Relaxed structures from a DFT study of the etch step (*O)3Si(NH2) + HF(g) + H2O(g) → (*O)2SiF(NH2) + *OH + H2O(g) (HF breaking the Si-O back bond, with H2O as the proton's relay) on α-cristobalite SiO2(101) with 4.9 NH2 per nm²

They can include metastable forms, forms that only their symmetry keeps from distorting, and reference structures, such as a clean host or a free molecule. Many lattices were held, and may come from another functional. Learned potentials proposed many of the starting structures, and made any amorphous part.

A slab (1 F, 27 H, 8 N, 57 O and 32 Si atoms), relaxed in r2SCAN+rVV10 with the first 40 atoms held:
125
Lattice="12.8567 0 0 -2.0524 12.6918 0 0 0 25" pbc="T T F"
H 7.08 2.814 6
H 3.353 5.987 6
H -0.375 9.16 6
H 8.755 12.333 6
H 1.73 0.184 6.474
H 10.859 3.357 6.474
H 7.132 6.53 6.474
H 3.405 9.703 6.474
O 5.86 1.102 7.332
O 2.133 4.275 7.332
O 11.262 7.448 7.332
O 7.535 10.621 7.332
Si 6.589 2.542 7.355
Si 2.862 5.715 7.355
Si -0.866 8.888 7.355
Si 8.264 12.061 7.355
Si 2.254 0.295 7.843
O 9.267 0.518 7.774
Si 11.383 3.467 7.843
O 5.539 3.691 7.774
Si 7.656 6.64 7.843
O 1.812 6.864 7.774
Si 3.929 9.813 7.843
O 10.941 10.037 7.774
O 0 2.816 7.898
O 9.129 5.989 7.898
O 5.402 9.162 7.898
O 1.675 12.335 7.898
Si 5.232 0.017 8.345
O 2.383 1.84 8.29
Si 1.505 3.19 8.345
O 11.512 5.013 8.29
Si 10.634 6.363 8.345
O 7.785 8.186 8.29
Si 6.907 9.536 8.345
O 4.058 11.358 8.29
O 7.806 2.577 8.414
O 4.078 5.75 8.414
O 0.351 8.923 8.414
O 9.481 12.096 8.414
Si 9.104 1.723 8.843
O 10.409 2.674 8.869
Si 5.377 4.893 8.85
O 6.681 5.847 8.867
Si 1.647 8.066 8.851
O 2.956 9.015 8.866
Si 10.778 11.238 8.852
O -0.773 12.191 8.867
O 5.277 0.645 9.834
O 1.537 3.808 9.833
O 10.677 7.004 9.822
O 6.954 10.154 9.835
O 8.896 1.15 10.342
O 5.175 4.318 10.344
O 1.427 7.5 10.347
O 10.555 10.675 10.351
Si 4.645 0.388 11.297
O 0.127 2.167 11.332
Si 0.935 3.573 11.309
O 9.303 5.337 11.305
Si 10.079 6.757 11.294
O 5.566 8.499 11.336
Si 6.366 9.902 11.309
O 1.839 11.649 11.27
O -0.077 4.784 11.65
O 9.048 7.948 11.647
O 3.634 1.588 11.66
O 5.372 11.123 11.67
Si 9.469 1.341 11.836
Si 2.014 7.659 11.846
Si 5.743 4.467 11.851
O 3.484 6.998 11.925
O -0.24 10.202 11.932
Si -1.716 10.835 11.852
O 10.918 0.658 11.993
O 7.224 3.83 11.961
O 9.589 2.883 12.301
O 5.856 6.022 12.301
O 2.152 9.213 12.284
O -1.618 12.385 12.309
O 5.832 0.399 12.411
Si 12.445 1.072 12.398
O 2.126 3.578 12.399
Si 8.734 4.266 12.377
O 11.271 6.778 12.383
Si 4.994 7.39 12.371
O 7.546 9.928 12.413
Si 1.276 10.578 12.366
Si 3.437 2.72 12.824
O 4.758 3.667 12.848
Si -0.275 5.914 12.801
Si 8.866 9.068 12.81
Si 5.098 12.246 12.792
O 8.419 0.606 12.858
O 1.03 6.875 12.866
O 10.163 10.034 12.868
N 8.921 4.932 13.934
N -0.211 1.727 13.954
H 8.761 5.932 14.043
N 5.151 8.034 13.951
N 1.363 11.165 13.957
H -0.394 2.715 14.112
H 4.731 8.95 14.089
H 1.088 12.128 14.12
H 8.117 1.658 14.273
N -0.534 5.185 14.32
N 8.619 8.34 14.327
N 4.856 11.521 14.317
N 3.182 2.084 14.359
H 2.227 10.975 14.448
H 11.349 5.11 14.597
H 7.657 8.245 14.631
H 2.242 1.899 14.676
H 8.479 4.421 14.688
H 4.866 7.425 14.708
H 5.659 11.074 14.743
H 12.413 1.174 14.766
H 3.917 1.837 15.004
H 4.361 12.077 15.007
O 7.884 2.142 15.098
H 0.055 5.451 15.094
H 9.249 8.529 15.091
H 6.528 1.598 15.586
H 8.58 1.911 15.723
F 5.713 1.163 15.885

A slab (1 F, 27 H, 8 N, 57 O and 32 Si atoms), relaxed in r2SCAN+rVV10 with the first 40 atoms held:
125
Lattice="12.8567 0 0 -2.0524 12.6918 0 0 0 25" pbc="T T F"
H 7.08 2.814 6
H 3.353 5.987 6
H -0.375 9.16 6
H 8.755 12.333 6
H 1.73 0.184 6.474
H 10.859 3.357 6.474
H 7.132 6.53 6.474
H 3.405 9.703 6.474
O 5.86 1.102 7.332
O 2.133 4.275 7.332
O 11.262 7.448 7.332
O 7.535 10.621 7.332
Si 6.589 2.542 7.355
Si 2.862 5.715 7.355
Si -0.866 8.888 7.355
Si 8.264 12.061 7.355
Si 2.254 0.295 7.843
O 9.267 0.518 7.774
Si 11.383 3.467 7.843
O 5.539 3.691 7.774
Si 7.656 6.64 7.843
O 1.812 6.864 7.774
Si 3.929 9.813 7.843
O 10.941 10.037 7.774
O 0 2.816 7.898
O 9.129 5.989 7.898
O 5.402 9.162 7.898
O 1.675 12.335 7.898
Si 5.232 0.017 8.345
O 2.383 1.84 8.29
Si 1.505 3.19 8.345
O 11.512 5.013 8.29
Si 10.634 6.363 8.345
O 7.785 8.186 8.29
Si 6.907 9.536 8.345
O 4.058 11.358 8.29
O 7.806 2.577 8.414
O 4.078 5.75 8.414
O 0.351 8.923 8.414
O 9.481 12.096 8.414
Si 9.101 1.72 8.838
Si 5.378 4.894 8.842
Si 1.647 8.066 8.846
O 10.409 2.669 8.872
O 6.681 5.851 8.865
O 2.956 9.014 8.867
Si 10.779 11.237 8.853
O -0.776 12.194 8.867
O 5.281 0.651 9.826
O 1.558 3.817 9.828
O 10.706 7.021 9.812
O 6.907 10.157 9.84
O 8.892 1.136 10.342
O 5.202 4.294 10.327
O 1.418 7.484 10.335
O 10.566 10.678 10.356
O 1.808 11.66 11.239
Si 4.679 0.368 11.298
O 0.207 2.157 11.339
Si 0.989 3.579 11.315
O 9.346 5.352 11.281
Si 10.125 6.77 11.289
Si 6.367 10.058 11.362
O 5.489 8.691 11.506
O 9.091 7.951 11.649
O 3.706 1.606 11.681
O -0.043 4.77 11.662
Si 9.558 1.364 11.775
Si 5.801 4.511 11.811
Si 2.043 7.652 11.816
O 5.557 11.383 11.757
O 10.986 0.657 11.927
O 7.277 3.86 11.948
O 3.518 6.997 11.859
O -0.217 10.168 11.927
Si -1.686 10.814 11.852
O 9.661 2.9 12.232
O 5.938 6.094 12.154
O 2.192 9.209 12.235
Si 1.302 10.563 12.332
O -1.569 12.364 12.318
O 5.83 0.305 12.409
Si 12.51 1.058 12.385
O 2.187 3.603 12.395
Si 8.795 4.278 12.352
O 11.324 6.783 12.37
Si 5.006 7.408 12.362
O 7.613 9.955 12.395
Si 3.517 2.767 12.81
O 4.811 3.754 12.837
Si -0.23 5.915 12.802
Si 8.896 9.071 12.807
O 1.082 6.868 12.86
O 10.207 10.022 12.884
O 8.547 0.685 12.961
Si 5.053 12.268 13.115
H 8.655 1.244 13.799
N -0.195 1.706 13.947
N 9.023 4.913 13.913
N 1.405 11.118 13.939
N 5.105 7.774 14.039
H 5.539 10.082 13.975
H -0.346 2.697 14.113
H 8.82 5.897 14.07
H 1.016 12.035 14.125
N 5.042 10.934 14.191
N -0.488 5.19 14.323
N 8.645 8.327 14.322
H 2.334 11.062 14.344
N 3.279 2.196 14.389
H 4.421 8.442 14.378
F 6.775 0.564 14.545
H 2.355 1.859 14.624
H 11.391 5.108 14.586
H 5.079 6.955 14.636
H 7.682 8.25 14.631
H 8.724 4.34 14.692
H 12.452 1.149 14.761
H 4.013 1.678 14.849
H 0.083 5.48 15.102
H 9.26 8.559 15.087
O 8.656 2.11 15.166
H 5.004 11.101 15.183
H 7.806 1.629 15.291
H 9.266 1.763 15.824

A slab (1 F, 27 H, 8 N, 57 O and 32 Si atoms), relaxed in r2SCAN+rVV10 with the first 40 atoms held:
125
Lattice="12.8567 0 0 -2.0524 12.6918 0 0 0 25" pbc="T T F"
H 7.08 2.814 6
H 3.353 5.987 6
H -0.375 9.16 6
H 8.755 12.333 6
H 1.73 0.184 6.474
H 10.859 3.357 6.474
H 7.132 6.53 6.474
H 3.405 9.703 6.474
O 5.86 1.102 7.332
O 2.133 4.275 7.332
O 11.262 7.448 7.332
O 7.535 10.621 7.332
Si 6.589 2.542 7.355
Si 2.862 5.715 7.355
Si -0.866 8.888 7.355
Si 8.264 12.061 7.355
Si 2.254 0.295 7.843
O 9.267 0.518 7.774
Si 11.383 3.467 7.843
O 5.539 3.691 7.774
Si 7.656 6.64 7.843
O 1.812 6.864 7.774
Si 3.929 9.813 7.843
O 10.941 10.037 7.774
O 0 2.816 7.898
O 9.129 5.989 7.898
O 5.402 9.162 7.898
O 1.675 12.335 7.898
Si 5.232 0.017 8.345
O 2.383 1.84 8.29
Si 1.505 3.19 8.345
O 11.512 5.013 8.29
Si 10.634 6.363 8.345
O 7.785 8.186 8.29
Si 6.907 9.536 8.345
O 4.058 11.358 8.29
O 7.806 2.577 8.414
O 4.078 5.75 8.414
O 0.351 8.923 8.414
O 9.481 12.096 8.414
Si 9.1 1.718 8.844
Si 5.374 4.89 8.842
Si 10.778 11.242 8.84
O 10.408 2.672 8.872
O 6.681 5.844 8.869
Si 1.655 8.065 8.856
O 2.955 9.023 8.867
O -0.772 12.191 8.87
O 5.293 0.659 9.826
O 1.582 3.837 9.817
O 10.632 6.987 9.844
O 6.915 10.191 9.811
O 8.901 1.117 10.337
O 5.155 4.275 10.316
O 10.543 10.666 10.329
O 1.503 7.491 10.363
Si 4.801 0.382 11.34
O 0.361 2.099 11.328
Si 1.065 3.555 11.313
Si 6.386 9.977 11.318
O 2.056 11.606 11.348
O 9.444 5.215 11.363
Si 10.141 6.676 11.351
O 5.677 8.521 11.415
O 3.731 1.528 11.749
O -0.005 4.7 11.698
O -0.144 10.167 11.74
O 5.387 11.154 11.728
O 11.104 0.641 11.793
Si 9.604 1.211 11.775
O 7.298 3.761 11.786
Si 5.823 4.418 11.778
Si -1.63 10.782 11.784
Si 2.113 7.632 11.86
O 9.074 7.788 11.859
O 3.603 7.017 11.97
O 5.982 5.974 12.186
Si 12.591 1.017 12.346
O 9.602 2.719 12.349
Si 8.775 4.117 12.348
O 2.201 9.185 12.325
O 7.697 10.005 12.275
Si 1.314 10.552 12.334
O -1.5 12.31 12.311
O 6.026 0.475 12.393
O 2.28 3.611 12.369
O 11.39 6.736 12.371
Si 5.144 7.345 12.385
O 8.796 0.195 12.811
Si 3.557 2.726 12.842
O 4.893 3.65 12.848
Si -0.173 5.865 12.819
Si 8.926 9.106 12.802
O 10.31 9.944 12.818
O 1.149 6.801 12.863
Si 5.011 12.1 13.078
H 3.843 10.041 13.432
H 7.328 12.476 13.546
N -0.181 1.646 13.924
N 8.848 4.737 13.941
N 4.361 10.742 13.945
N 1.111 11.132 13.924
N 5.421 7.821 14.005
H 0.332 11.769 14.046
H -0.34 2.641 14.06
H 8.41 5.641 14.077
H 5.176 8.779 14.248
N 3.255 2.23 14.432
N -0.441 5.175 14.351
H 1.93 11.523 14.371
F 7.266 0.184 14.548
N 8.529 8.841 14.451
H 2.326 1.884 14.64
H 7.631 8.375 14.584
H 12.255 1.116 14.676
H 8.551 4.112 14.68
H 11.454 5.097 14.658
H 5.11 7.182 14.726
H 8.1 10.806 14.737
O 7.909 11.772 14.809
H 3.987 10.881 14.872
H 3.969 1.756 14.962
H 0.186 5.376 15.114
H 9.234 8.45 15.062
H 7.138 11.849 15.386

A slab (1 F, 27 H, 8 N, 57 O and 32 Si atoms), relaxed in r2SCAN+rVV10 with the first 40 atoms held:
125
Lattice="12.8567 0 0 -2.0524 12.6918 0 0 0 25" pbc="T T F"
H 7.08 2.814 6
H 3.353 5.987 6
H -0.375 9.16 6
H 8.755 12.333 6
H 1.73 0.184 6.474
H 10.859 3.357 6.474
H 7.132 6.53 6.474
H 3.405 9.703 6.474
O 5.86 1.102 7.332
O 2.133 4.275 7.332
O 11.262 7.448 7.332
O 7.535 10.621 7.332
Si 6.589 2.542 7.355
Si 2.862 5.715 7.355
Si -0.866 8.888 7.355
Si 8.264 12.061 7.355
Si 2.254 0.295 7.843
O 9.267 0.518 7.774
Si 11.383 3.467 7.843
O 5.539 3.691 7.774
Si 7.656 6.64 7.843
O 1.812 6.864 7.774
Si 3.929 9.813 7.843
O 10.941 10.037 7.774
O 0 2.816 7.898
O 9.129 5.989 7.898
O 5.402 9.162 7.898
O 1.675 12.335 7.898
Si 5.232 0.017 8.345
O 2.383 1.84 8.29
Si 1.505 3.19 8.345
O 11.512 5.013 8.29
Si 10.634 6.363 8.345
O 7.785 8.186 8.29
Si 6.907 9.536 8.345
O 4.058 11.358 8.29
O 7.806 2.577 8.414
O 4.078 5.75 8.414
O 0.351 8.923 8.414
O 9.481 12.096 8.414
Si 9.103 1.721 8.841
Si 5.375 4.888 8.847
Si 10.769 11.239 8.837
O 10.405 2.68 8.862
O 6.679 5.846 8.869
Si 1.653 8.062 8.852
O 2.954 9.022 8.869
O -0.773 12.182 8.873
O 1.599 3.867 9.803
O 10.666 7.01 9.831
O 6.877 10.184 9.833
O 5.314 0.594 9.865
O 8.925 1.128 10.325
O 5.18 4.261 10.324
O 1.505 7.448 10.344
O 10.472 10.63 10.303
O 9.582 5.103 11.234
Si 4.783 0.228 11.349
Si 1.25 3.494 11.328
Si 10.236 6.573 11.324
O 5.84 8.299 11.317
Si 6.482 9.784 11.344
O 2.009 11.471 11.255
O 11.35 0.815 11.391
O 0.792 1.952 11.36
O -0.178 10.038 11.563
Si 9.805 1.185 11.676
O 7.417 3.717 11.661
Si -1.652 10.665 11.732
O 3.763 1.385 11.819
Si 5.921 4.305 11.761
O 0.079 4.481 11.835
Si 2.14 7.542 11.83
O 3.656 6.997 11.893
O 9.136 7.597 11.928
O 5.409 10.789 12.003
Si -0.127 0.954 12.229
Si 1.228 10.442 12.241
O 9.739 2.679 12.315
O 2.537 3.669 12.284
Si 8.893 4.048 12.252
O 5.995 5.833 12.287
O 11.509 6.61 12.31
O 2.137 9.089 12.335
O 7.801 9.827 12.264
O -1.506 12.171 12.307
Si 5.198 7.236 12.353
O 5.955 0.133 12.482
O 9.188 0.093 12.67
Si 3.672 2.652 12.842
O 5.102 3.415 12.831
O 1.248 6.647 12.839
Si 9.007 8.933 12.837
O 10.383 9.775 12.796
Si -0.096 5.74 12.852
Si 4.725 11.622 13.198
H 7.702 12.361 13.349
H 3.255 9.783 13.746
N -0.223 1.534 13.828
N 8.919 4.734 13.823
N 0.912 11.06 13.796
H 0.14 11.714 13.847
H 8.41 5.605 13.925
H 12.38 2.507 13.968
N 5.434 7.798 13.953
N 3.877 10.476 14.136
H 5.033 8.704 14.193
H 1.692 11.403 14.336
N 3.257 2.251 14.435
N -0.407 5.193 14.425
F 5.504 12.285 14.43
H 12.163 0.947 14.507
N 8.63 8.694 14.49
H 2.295 1.975 14.601
H 8.674 4.115 14.585
H 7.699 8.312 14.644
H 11.488 5.139 14.731
H 5.218 7.128 14.682
H 8.507 10.709 14.817
O 8.392 11.683 14.837
H 3.895 1.72 15.007
H 9.311 8.237 15.083
H 3.678 10.679 15.104
H 0.238 5.357 15.181
H 7.543 11.818 15.275

A slab (1 F, 27 H, 8 N, 57 O and 32 Si atoms), relaxed in r2SCAN+rVV10 with the first 40 atoms held:
125
Lattice="12.8567 0 0 -2.0524 12.6918 0 0 0 25" pbc="T T F"
H 7.08 2.814 6
H 3.353 5.987 6
H -0.375 9.16 6
H 8.755 12.333 6
H 1.73 0.184 6.474
H 10.859 3.357 6.474
H 7.132 6.53 6.474
H 3.405 9.703 6.474
O 5.86 1.102 7.332
O 2.133 4.275 7.332
O 11.262 7.448 7.332
O 7.535 10.621 7.332
Si 6.589 2.542 7.355
Si 2.862 5.715 7.355
Si -0.866 8.888 7.355
Si 8.264 12.061 7.355
Si 2.254 0.295 7.843
O 9.267 0.518 7.774
Si 11.383 3.467 7.843
O 5.539 3.691 7.774
Si 7.656 6.64 7.843
O 1.812 6.864 7.774
Si 3.929 9.813 7.843
O 10.941 10.037 7.774
O 0 2.816 7.898
O 9.129 5.989 7.898
O 5.402 9.162 7.898
O 1.675 12.335 7.898
Si 5.232 0.017 8.345
O 2.383 1.84 8.29
Si 1.505 3.19 8.345
O 11.512 5.013 8.29
Si 10.634 6.363 8.345
O 7.785 8.186 8.29
Si 6.907 9.536 8.345
O 4.058 11.358 8.29
O 7.806 2.577 8.414
O 4.078 5.75 8.414
O 0.351 8.923 8.414
O 9.481 12.096 8.414
Si 9.105 1.721 8.848
O 10.41 2.673 8.866
Si 5.377 4.891 8.852
O 6.679 5.849 8.868
Si 1.648 8.066 8.851
O 2.956 9.018 8.869
Si 10.78 11.239 8.853
O -0.771 12.192 8.867
O 5.269 0.664 9.816
O 1.552 3.83 9.822
O 10.672 7.005 9.821
O 6.904 10.168 9.836
O 8.906 1.141 10.341
O 1.432 7.501 10.35
O 5.187 4.308 10.351
O 10.585 10.673 10.354
Si 4.664 0.424 11.283
O 0.206 2.165 11.334
Si 0.961 3.595 11.301
O 9.279 5.351 11.307
Si 10.071 6.761 11.294
Si 6.344 9.915 11.326
O 1.884 11.673 11.33
O 5.573 8.491 11.356
O 3.615 1.598 11.622
O -0.071 4.786 11.642
O 9.055 7.966 11.645
Si 9.506 1.33 11.834
O 5.307 11.087 11.751
O 10.972 0.67 11.945
Si 5.767 4.452 11.855
O 3.483 6.998 11.94
Si 2.01 7.653 11.853
Si -1.694 10.84 11.858
O 7.245 3.825 11.992
O -0.216 10.2 11.969
O 5.887 0.499 12.343
O 9.625 2.88 12.262
O 5.843 6.002 12.316
O 2.143 9.203 12.308
O -1.58 12.39 12.307
Si 12.483 1.08 12.389
O 2.172 3.635 12.376
Si 8.771 4.255 12.393
O 11.275 6.78 12.371
Si 4.997 7.379 12.382
O 7.558 9.955 12.389
Si 1.305 10.589 12.386
O 8.508 0.542 12.84
Si 3.439 2.717 12.794
Si -0.283 5.908 12.801
Si 8.869 9.089 12.805
Si 5.127 12.321 12.791
O 4.803 3.611 12.864
O 1.025 6.87 12.872
O 10.176 10.046 12.87
N -0.192 1.745 13.947
N 9.009 4.896 13.941
N 1.529 11.251 13.947
N 5.175 8 13.968
H -0.38 2.74 14.061
H 8.794 5.875 14.103
H 4.752 8.906 14.138
H 1.306 12.24 14.066
H 6.079 2.364 14.204
N 3.18 1.974 14.297
N -0.543 5.165 14.308
N 8.619 8.365 14.323
N 4.759 11.904 14.412
H 3.841 11.48 14.542
H 2.216 1.904 14.604
H 11.336 5.038 14.558
H 7.654 8.247 14.611
H 12.272 1.238 14.73
H 4.941 7.377 14.73
H 1.159 10.73 14.732
H 8.786 4.324 14.753
H 6.433 1.021 14.912
H 5.463 11.467 14.992
O 6.258 1.98 15.077
H 3.834 2.105 15.056
H 0.013 5.437 15.104
H 9.22 8.59 15.099
H 7.499 2.591 15.671
F 8.313 2.99 16.037

A slab (1 F, 27 H, 8 N, 57 O and 32 Si atoms), relaxed in r2SCAN+rVV10 with the first 40 atoms held:
125
Lattice="12.8567 0 0 -2.0524 12.6918 0 0 0 25" pbc="T T F"
H 7.08 2.814 6
H 3.353 5.987 6
H -0.375 9.16 6
H 8.755 12.333 6
H 1.73 0.184 6.474
H 10.859 3.357 6.474
H 7.132 6.53 6.474
H 3.405 9.703 6.474
O 5.86 1.102 7.332
O 2.133 4.275 7.332
O 11.262 7.448 7.332
O 7.535 10.621 7.332
Si 6.589 2.542 7.355
Si 2.862 5.715 7.355
Si -0.866 8.888 7.355
Si 8.264 12.061 7.355
Si 2.254 0.295 7.843
O 9.267 0.518 7.774
Si 11.383 3.467 7.843
O 5.539 3.691 7.774
Si 7.656 6.64 7.843
O 1.812 6.864 7.774
Si 3.929 9.813 7.843
O 10.941 10.037 7.774
O 0 2.816 7.898
O 9.129 5.989 7.898
O 5.402 9.162 7.898
O 1.675 12.335 7.898
Si 5.232 0.017 8.345
O 2.383 1.84 8.29
Si 1.505 3.19 8.345
O 11.512 5.013 8.29
Si 10.634 6.363 8.345
O 7.785 8.186 8.29
Si 6.907 9.536 8.345
O 4.058 11.358 8.29
O 7.806 2.577 8.414
O 4.078 5.75 8.414
O 0.351 8.923 8.414
O 9.481 12.096 8.414
Si 9.102 1.721 8.846
Si 5.379 4.895 8.847
Si 10.778 11.238 8.85
O 10.411 2.668 8.868
O 6.68 5.85 8.865
Si 1.649 8.066 8.853
O 2.955 9.02 8.868
O -0.772 12.191 8.868
O 5.267 0.642 9.834
O 1.558 3.814 9.834
O 10.666 6.999 9.824
O 6.946 10.171 9.825
O 8.877 1.147 10.343
O 5.18 4.316 10.339
O 10.559 10.674 10.348
O 1.445 7.498 10.353
Si 4.687 0.383 11.313
O 0.169 2.128 11.276
Si 0.931 3.559 11.295
O 9.26 5.342 11.298
Si 10.059 6.749 11.297
O 5.553 8.529 11.331
Si 6.354 9.934 11.302
O 1.87 11.65 11.333
O -0.105 4.744 11.638
O 5.346 11.149 11.647
O 3.655 1.562 11.7
O 9.049 7.957 11.654
Si 9.466 1.336 11.832
Si 5.75 4.496 11.843
Si -1.71 10.821 11.847
O 10.935 0.679 11.946
Si 2.012 7.637 11.864
O -0.235 10.178 11.928
O 7.216 3.84 11.981
O 3.492 7.006 11.969
Si 12.458 1.051 12.346
O 9.588 2.877 12.289
O 5.867 6.05 12.277
O 2.117 9.185 12.336
O -1.586 12.378 12.294
O 5.88 0.424 12.406
O 2.105 3.567 12.415
Si 8.736 4.263 12.397
O 11.269 6.758 12.368
Si 5.01 7.42 12.382
O 7.554 9.959 12.382
Si 1.275 10.566 12.381
Si 3.44 2.735 12.798
O 4.721 3.726 12.828
Si -0.296 5.877 12.794
Si 8.855 9.084 12.81
Si 5.139 12.256 12.814
O 8.502 0.536 12.88
O 1.022 6.825 12.858
O 10.167 10.039 12.869
N 8.985 4.908 13.933
N 5.221 8.066 13.945
N 1.433 11.234 13.949
N 12.527 1.649 13.96
H 12.404 2.658 14.071
H 8.771 5.88 14.13
H 5 9.049 14.09
H 1.04 12.163 14.08
N 3.174 2.017 14.335
N -0.532 5.126 14.305
N 8.601 8.366 14.329
N 4.898 11.541 14.334
H 0.528 1.39 14.439
H 9.53 0.731 14.537
H 11.352 4.98 14.565
H 7.63 8.241 14.595
H 4.922 7.519 14.741
H 1.155 10.646 14.725
H 3.941 11.471 14.658
H 11.021 1.079 14.831
H 4.006 1.63 14.768
H 8.99 4.328 14.767
H 2.723 2.619 15.013
H 0.002 5.45 15.098
H 9.171 8.639 15.114
H 5.555 11.656 15.09
O 10.138 0.937 15.265
H 9.793 2.262 15.836
F 9.598 3.164 16.182

A slab (1 F, 27 H, 8 N, 57 O and 32 Si atoms), relaxed in r2SCAN+rVV10 with the first 40 atoms held:
125
Lattice="12.8567 0 0 -2.0524 12.6918 0 0 0 25" pbc="T T F"
H 7.08 2.814 6
H 3.353 5.987 6
H -0.375 9.16 6
H 8.755 12.333 6
H 1.73 0.184 6.474
H 10.859 3.357 6.474
H 7.132 6.53 6.474
H 3.405 9.703 6.474
O 5.86 1.102 7.332
O 2.133 4.275 7.332
O 11.262 7.448 7.332
O 7.535 10.621 7.332
Si 6.589 2.542 7.355
Si 2.862 5.715 7.355
Si -0.866 8.888 7.355
Si 8.264 12.061 7.355
Si 2.254 0.295 7.843
O 9.267 0.518 7.774
Si 11.383 3.467 7.843
O 5.539 3.691 7.774
Si 7.656 6.64 7.843
O 1.812 6.864 7.774
Si 3.929 9.813 7.843
O 10.941 10.037 7.774
O 0 2.816 7.898
O 9.129 5.989 7.898
O 5.402 9.162 7.898
O 1.675 12.335 7.898
Si 5.232 0.017 8.345
O 2.383 1.84 8.29
Si 1.505 3.19 8.345
O 11.512 5.013 8.29
Si 10.634 6.363 8.345
O 7.785 8.186 8.29
Si 6.907 9.536 8.345
O 4.058 11.358 8.29
O 7.806 2.577 8.414
O 4.078 5.75 8.414
O 0.351 8.923 8.414
O 9.481 12.096 8.414
Si 10.781 11.241 8.844
Si 9.103 1.718 8.851
O 10.408 2.674 8.868
Si 5.375 4.892 8.851
O 6.683 5.845 8.868
Si 1.652 8.066 8.853
O 2.956 9.02 8.868
O -0.772 12.194 8.868
O 5.281 0.666 9.817
O 1.543 3.814 9.83
O 10.631 6.992 9.838
O 6.937 10.184 9.817
O 8.906 1.136 10.349
O 10.581 10.657 10.335
O 5.159 4.33 10.351
O 1.465 7.495 10.354
Si 4.705 0.421 11.298
O 0.161 2.162 11.342
Si 0.95 3.574 11.307
Si 10.075 6.728 11.329
O 5.638 8.485 11.338
Si 6.352 9.935 11.294
O 1.904 11.679 11.325
O 9.314 5.3 11.351
O 3.661 1.6 11.648
O -0.065 4.781 11.65
O 5.294 11.094 11.658
O 9.03 7.887 11.767
Si -1.662 10.829 11.821
Si 9.488 1.274 11.851
O 7.218 3.815 11.926
Si 5.745 4.472 11.852
Si 2.048 7.659 11.857
O -0.187 10.189 11.912
O 10.963 0.629 11.971
O 3.527 7.022 11.972
O 9.585 2.821 12.314
O 5.88 6.017 12.322
O 2.161 9.209 12.306
O 7.591 10.016 12.338
O -1.563 12.378 12.268
O 5.922 0.468 12.361
Si 12.482 1.051 12.392
O 2.15 3.591 12.388
Si 8.73 4.194 12.379
O 11.294 6.771 12.388
Si 5.048 7.409 12.397
Si 1.319 10.593 12.374
Si 3.456 2.723 12.807
Si -0.251 5.91 12.804
Si 8.87 9.132 12.797
O 10.22 10.017 12.825
Si 5.122 12.231 12.815
O 8.535 0.438 12.868
O 4.764 3.683 12.87
O 1.059 6.863 12.866
N 1.492 11.251 13.934
N -0.186 1.669 13.967
N 8.893 4.812 13.968
N 5.27 8.077 13.953
H 8.047 11.945 13.971
H -0.394 2.653 14.117
H 8.435 5.699 14.145
H 5.086 9.072 14.078
H 1.303 12.243 14.064
N 3.202 1.986 14.317
N -0.504 5.189 14.324
N 4.868 11.502 14.325
N 8.529 8.759 14.431
H 3.888 11.337 14.539
H 2.234 1.882 14.603
H 11.389 5.092 14.624
H 7.591 8.4 14.6
H 12.296 1.11 14.724
H 8.677 4.171 14.722
H 4.907 7.565 14.747
H 1.15 10.724 14.727
O 8.412 11.734 14.844
H 8.466 10.754 14.862
H 9.22 8.273 14.987
H 3.808 2.2 15.094
H 0.115 5.391 15.093
H 5.353 11.881 15.135
H 7.398 12.259 15.835
F 6.686 12.598 16.41
